Relaxed structures from a DFT study of Hf at the coincidence interface of Cu(111) with Si-terminated 3C-SiC(111)

They can include metastable forms and reference structures, such as a clean host or a free molecule. Learned potentials proposed many of the starting structures, and made any amorphous part.

A slab (C36Cu90HfSi36, net moment 6.5 μB), relaxed in r2SCAN with the first 31 atoms held:
163
Lattice="8.8487 2.1895 0 -6.3205 6.5684 0 0 0 35.41" pbc="T T F"
Si -2.102 2.193 14.074
Si 0.854 2.906 14.081
Si 3.801 3.646 14.077
Si -4.214 4.379 14.081
Si -1.255 5.105 14.096
Si 1.691 5.828 14.074
Si -6.311 6.565 14.053
Si -3.354 7.295 14.074
Si -0.404 8.031 14.081
C 4.23 1.941 14.643
C 2.111 4.127 14.643
C 5.064 4.869 14.643
C 1.278 1.195 14.693
C 7.186 2.686 14.693
C -0.829 3.401 14.708
C -2.944 5.589 14.708
C 0.008 6.327 14.708
C 2.941 7.057 14.693
Cu -1.25 2.238 16.516
Cu -0.014 4.308 16.505
Cu -2.566 4.429 16.505
Cu -3.741 6.535 16.516
Cu 1.226 6.544 16.516
Cu -6.311 6.565 16.517
Cu -1.185 6.579 16.505
Cu 1.317 2.078 16.568
Cu 3.895 2.175 16.596
Cu 6.401 2.278 16.568
Cu 2.481 4.3 16.596
Cu 5.029 4.463 16.596
Cu 3.686 6.581 16.568
Si -2.099 2.188 6.504
Si 0.851 2.918 6.504
Si 3.801 3.646 6.502
Si -4.202 4.375 6.504
Si -1.255 5.106 6.5
Si 1.693 5.833 6.504
Si -6.311 6.565 6.501
Si -3.36 7.295 6.504
Si -0.414 8.023 6.504
C 1.273 1.214 7.108
C 4.223 1.943 7.117
C 7.172 2.673 7.108
C -0.834 3.403 7.113
C 2.116 4.132 7.117
C 5.065 4.863 7.117
C -2.939 5.593 7.113
C 0.009 6.321 7.113
C 2.959 7.051 7.108
Si 1.274 1.214 9.017
Si 4.223 1.943 9.023
Si 7.171 2.673 9.017
Si -0.835 3.403 9.022
Si 2.115 4.132 9.023
Si 5.065 4.863 9.023
Si -2.939 5.593 9.022
Si 0.009 6.321 9.022
Si 2.959 7.051 9.017
C -0.412 1.699 9.636
C 2.536 2.427 9.642
C 5.489 3.159 9.642
C -2.519 3.891 9.646
C 0.429 4.618 9.646
C 3.378 5.35 9.642
C -4.627 6.079 9.636
C -1.675 6.808 9.646
C 1.274 7.538 9.636
Si -0.412 1.7 11.538
Si 2.538 2.428 11.546
Si 5.488 3.161 11.546
Si 3.378 5.349 11.546
Si -4.625 6.078 11.538
Si 1.272 7.538 11.538
Si -2.521 3.892 11.552
Si 0.429 4.616 11.552
Si -1.673 6.808 11.552
C -2.092 2.188 12.163
C 0.85 2.909 12.166
C 3.801 3.646 12.157
C -4.21 4.381 12.166
C -1.255 5.105 12.181
C 1.69 5.839 12.163
C -6.311 6.565 12.154
C -3.363 7.289 12.163
C -0.405 8.026 12.166
Cu -0.009 1.449 18.612
Cu 2.554 1.457 18.62
Cu 5.096 1.453 18.613
Cu -1.279 3.647 18.587
Cu 1.257 3.616 18.613
Cu 3.801 3.643 18.629
Cu 6.318 3.657 18.62
Cu 0.018 5.812 18.586
Cu 2.53 5.816 18.62
Cu -5.045 5.852 18.612
Cu -2.507 5.853 18.585
Cu 5.049 5.862 18.614
Cu 1.287 8.009 18.611
Cu 1.269 0.723 20.679
Cu -2.527 2.912 20.672
Cu -0.003 2.906 20.668
Cu 2.533 2.907 20.689
Cu 5.065 2.905 20.69
Cu 7.589 2.905 20.68
Cu -3.785 5.111 20.672
Cu -1.261 5.101 20.657
Cu 1.268 5.092 20.673
Cu 3.798 5.102 20.687
Cu -2.514 7.291 20.676
Cu 0.015 7.281 20.672
Cu 2.538 7.288 20.681
Cu -1.264 2.173 22.731
Cu 1.263 2.173 22.74
Cu 6.325 2.17 22.742
Cu -2.528 4.365 22.727
Cu -0.004 4.363 22.728
Cu 2.529 4.363 22.741
Cu 5.058 4.364 22.739
Cu 1.268 6.549 22.738
Cu -3.788 6.555 22.74
Cu -1.259 6.552 22.735
Cu 3.796 6.557 22.741
Cu 2.53 8.741 22.743
Cu 3.795 2.173 22.75
Cu -0.002 1.445 24.801
Cu 2.525 1.444 24.811
Cu 5.056 1.443 24.811
Cu -1.268 3.633 24.788
Cu 1.26 3.634 24.797
Cu 3.789 3.633 24.811
Cu 6.319 3.632 24.797
Cu -5.057 5.823 24.807
Cu -2.528 5.822 24.797
Cu -0.003 5.823 24.801
Cu 2.526 5.823 24.807
Cu 5.053 5.82 24.8
Cu 1.264 8.01 24.808
Cu -2.528 2.897 26.849
Cu -0.011 2.902 26.849
Cu -1.271 5.08 26.849
Cu 1.258 0.71 26.865
Cu 2.531 2.893 26.889
Cu 5.044 2.89 26.889
Cu 7.585 2.901 26.852
Cu -3.794 5.077 26.852
Cu 1.252 5.089 26.854
Cu 3.789 5.085 26.868
Cu -2.535 7.283 26.887
Cu -0.006 7.274 26.867
Cu 2.525 7.276 26.872
Cu 1.183 2.146 28.915
Cu -1.297 2.17 28.908
Cu 6.388 2.179 28.918
Cu 0.003 4.328 28.906
Cu -2.514 4.373 28.907
Cu 2.473 4.411 28.918
Cu 5.071 4.426 28.918
Cu -3.823 6.471 28.914
Cu -1.217 6.489 28.915
Cu 3.771 6.525 28.922
Cu 1.25 6.568 28.922
Cu 2.546 8.729 28.922
Hf 3.786 2.164 29.233

A slab (C36Cu90HfSi36, net moment 5.5 μB), relaxed in r2SCAN with the first 31 atoms held:
163
Lattice="8.8487 2.1895 0 -6.3205 6.5684 0 0 0 35.41" pbc="T T F"
Si -2.102 2.193 14.074
Si 0.854 2.906 14.081
Si 3.801 3.646 14.077
Si -4.214 4.379 14.081
Si -1.255 5.105 14.096
Si 1.691 5.828 14.074
Si -6.311 6.565 14.053
Si -3.354 7.295 14.074
Si -0.404 8.031 14.081
C 4.23 1.941 14.643
C 2.111 4.127 14.643
C 5.064 4.869 14.643
C 1.278 1.195 14.693
C 7.186 2.686 14.693
C -0.829 3.401 14.708
C -2.944 5.589 14.708
C 0.008 6.327 14.708
C 2.941 7.057 14.693
Cu -1.25 2.238 16.516
Cu -0.014 4.308 16.505
Cu -2.566 4.429 16.505
Cu -3.741 6.535 16.516
Cu 1.226 6.544 16.516
Cu -6.311 6.565 16.517
Cu -1.185 6.579 16.505
Cu 1.317 2.078 16.568
Cu 3.895 2.175 16.596
Cu 6.401 2.278 16.568
Cu 2.481 4.3 16.596
Cu 5.029 4.463 16.596
Cu 3.686 6.581 16.568
Hf 4.207 1.949 4.631
Si 0.888 2.906 6.483
Si 3.798 3.664 6.494
Si -4.2 4.374 6.507
Si 6.73 4.359 6.493
Si -1.262 5.129 6.493
Si 1.694 5.831 6.502
Si -6.311 6.567 6.498
Si -3.375 7.28 6.491
Si -0.396 8.018 6.496
C -0.828 3.401 7.048
C 1.27 1.207 7.121
C 4.225 1.941 7.149
C 7.177 2.672 7.116
C 2.116 4.138 7.128
C 5.065 4.868 7.129
C -2.943 5.587 7.127
C 0.014 6.318 7.12
C 2.959 7.051 7.105
Si 1.273 1.212 9.023
Si 4.222 1.943 9.024
Si 7.171 2.672 9.022
Si -0.833 3.402 9.001
Si 2.116 4.133 9.03
Si 5.065 4.863 9.031
Si -2.94 5.592 9.029
Si 0.009 6.321 9.026
Si 2.959 7.051 9.02
C -0.413 1.702 9.629
C 2.536 2.428 9.644
C 5.488 3.159 9.644
C -2.514 3.889 9.64
C 0.426 4.615 9.638
C 3.379 5.351 9.645
C -4.627 6.078 9.64
C -1.675 6.808 9.648
C 1.274 7.538 9.637
Si -0.413 1.703 11.537
Si 2.538 2.428 11.548
Si 5.487 3.16 11.548
Si 3.378 5.348 11.549
Si -4.625 6.078 11.541
Si 1.272 7.538 11.54
Si -2.517 3.89 11.551
Si 0.427 4.614 11.55
Si -1.673 6.809 11.553
C -2.092 2.188 12.163
C 0.849 2.909 12.165
C 3.801 3.646 12.157
C -4.207 4.38 12.164
C -1.255 5.105 12.18
C 1.689 5.838 12.161
C -6.312 6.566 12.152
C -3.363 7.289 12.164
C -0.406 8.026 12.167
Cu -0.008 1.449 18.612
Cu 2.555 1.456 18.62
Cu 5.099 1.454 18.613
Cu -1.279 3.648 18.587
Cu 1.256 3.616 18.614
Cu 3.801 3.644 18.628
Cu 6.319 3.66 18.621
Cu 0.018 5.812 18.587
Cu 2.53 5.816 18.62
Cu -5.043 5.851 18.611
Cu -2.504 5.853 18.587
Cu 5.05 5.863 18.613
Cu 1.288 8.01 18.612
Cu 1.27 0.722 20.679
Cu -2.527 2.915 20.676
Cu -0.005 2.905 20.673
Cu 2.532 2.906 20.688
Cu 5.066 2.906 20.689
Cu 7.589 2.906 20.68
Cu -3.782 5.111 20.673
Cu -1.257 5.1 20.661
Cu 1.268 5.09 20.674
Cu 3.8 5.101 20.687
Cu -2.512 7.29 20.675
Cu 0.016 7.281 20.672
Cu 2.539 7.287 20.68
Cu -1.266 2.175 22.74
Cu 1.263 2.174 22.742
Cu 3.796 2.176 22.747
Cu 6.323 2.172 22.741
Cu -2.524 4.371 22.735
Cu 0.001 4.362 22.736
Cu 2.531 4.364 22.74
Cu 5.058 4.367 22.741
Cu 1.269 6.55 22.736
Cu -3.785 6.561 22.738
Cu -1.256 6.555 22.737
Cu 3.799 6.559 22.737
Cu 2.531 8.743 22.741
Cu -0.005 1.443 24.801
Cu 2.53 1.447 24.814
Cu 5.054 1.445 24.814
Cu -1.266 3.634 24.8
Cu 1.269 3.63 24.802
Cu 3.792 3.631 24.813
Cu 6.312 3.63 24.802
Cu -5.055 5.828 24.798
Cu -2.526 5.832 24.802
Cu 0.003 5.822 24.802
Cu 2.531 5.823 24.798
Cu 5.055 5.826 24.801
Cu 1.261 8.009 24.799
Cu 7.575 2.897 26.847
Cu -3.792 5.09 26.846
Cu 1.262 5.082 26.848
Cu 2.527 7.276 26.847
Cu 1.265 0.715 26.858
Cu -2.531 2.894 26.85
Cu -0.003 2.901 26.85
Cu 2.544 2.885 26.897
Cu 5.032 2.886 26.896
Cu -1.272 5.087 26.851
Cu 3.79 5.079 26.859
Cu -2.532 7.299 26.896
Cu -0.012 7.277 26.86
Cu -1.278 2.165 28.898
Cu 1.235 2.167 28.87
Cu 6.34 2.163 28.87
Cu 0 4.348 28.9
Cu -2.528 4.363 28.899
Cu 2.513 4.379 28.871
Cu 5.064 4.377 28.872
Cu -3.811 6.525 28.868
Cu -1.255 6.523 28.872
Cu 3.786 6.54 28.898
Cu 1.258 6.551 28.898
Cu 2.529 8.734 28.896
